First-principles data

Q: What does LDA (VWN) give for NiRuAl2 (space group P4/mmm) (remark: doubtful: it includes the strain energy of another functional's geometry)?
A: The ΔH_mix relative to RuAl (Pm-3m) and NiAl (Pm-3m) is -70.08 meV per atom.